DFT results

wurtzite aluminum nitride (P6_3mc, No. 186), (N_i + Y_Al) complex, defect charge +3, C1 point symmetry by RPBE at r²SCAN's lattice (remark: the structure may be metastable in r2SCAN) → shortest N–N bond length at the defect 1.261 Å